First-principles data

Ba<sub>3</sub>Ti<sub>3</sub>O<sub>6</sub>(BO<sub>3</sub>)<sub>2</sub> (space group P-62m, No. 189) by DD-r²SCANH with spin-orbit coupling => theoretical band-gap energy 4.5 eV
Be<sub>4</sub>WO<sub>7</sub> (space group F-43m, No. 216) by HSE => theoretical band-gap energy 4.1 eV
SiO<sub>2</sub>S (space group R-3m, No. 166) by HSE => theoretical band-gap energy 4.0 eV
SrBe4TcO7 (space group P63mc) by r²SCANh => theoretical band-gap energy 3.2 eV